crystal & symmetry & system & functional & remark & result \\
\hline
ThPd & Pnma, no. 62 & - & r2SCAN+SOC & - & density of states within about 0.2 eV of the Fermi energy 0.823 states/eV per atom \\
TiCoNiSi6 & I4mm, no. 107 & (100)-oriented surface, film thickness 7.3 Å & PBE & - & density of states within about 0.2 eV of the Fermi energy 0.427 states/eV per atom \\
Pb2TeS & R-3m, no. 166 & (11-20)-oriented surface, film thickness 6.7 Å & PBE & - & average nearest-neighbor distance 2.968 Å; slab thickness between the outermost nuclei 4.749 Å; shortest nearest-neighbor distance 2.849 Å \\
alumotantite (AlTaO4) & - & (010)-oriented surface, film thickness 5.6 Å & PBE & - & calculated electronic band gap 4.42 eV \\
Ga2SeS & P3m1, no. 156 & 2D slab, number of layers: 1 & r2SCAN+D3(BJ) & doubtful & ionization potential (IP) 6.35 eV \\
Ta3VO10 & Amm2, no. 38 & substitutional molybdenum impurity at the tantalum site (site 3 of 3), 1 out of 9 & r²SCAN & - & lattice parameter a 6.991 Å; b 7.210 Å; lattice parameter c 9.194 Å; average nearest-neighbor distance at the 5-coordinate dopant site 1.867 Å; ΔV_atom/V_atom 1.898 % \\
In2Al3Sb5 & Cm, no. 8 & substitutional germanium impurity at the indium site (site 1 of 2), 1 out of 6 & PBE & - & lattice parameter a 7.808 Å; b 4.495 Å; lattice parameter c 18.67 Å; average nearest-neighbor distance at the 4-coordinate dopant site 2.755 Å; ΔV_atom/V_atom -0.445 % \\
VW2Si6 & C2/m & (010) surface, 4.5 Å film & PBEsol & - & calculated electronic band gap 0.00 eV \\
LiIn & Pm-3m & (110) surface, 18.9 Å film & r2SCAN+D4 & - & work function φ 3.56 eV \\
LaYAl2O6 & Imm2, no. 44 & neutral yttrium on the lanthanum site, pure-element reservoirs, 60-atom supercell & PBE & - & E_f -0.03 eV \\
Al3Si & P63/mmc, no. 194 & - & PBE & - & formation energy from the elements 0.12 eV atom⁻¹ \\
half-Heusler YAuPb & - & - & PET-MAD-S 1.6 (machine-learned potential) & - & formation energy from the elements -0.79 eV atom⁻¹ \\
Al5GaN6 & P31m, no. 157 & (10-10)-oriented surface, film thickness 14.1 Å & PBE+D3 & - & ionization potential (IP) 5.88 eV \\
Y2SiGeO7 & Cm, no. 8 & - & MACE-MPA-0+D3(BJ) (machine-learned potential) & - & volume 13.7 Å^3/atom \\
HfZrSe4 & P21/m & sheet, 2 layers & PBE & - & calculated electronic band gap 0.37 eV \\
In2GaBAlSb5 & C2 & - & PET-OMat-S (machine-learned potential) & - & polycrystalline P-wave velocity 3.907 km s⁻¹; S-wave velocity of the polycrystalline material 2.172 km s⁻¹; Debye temperature from elastic constants 232.4 K \\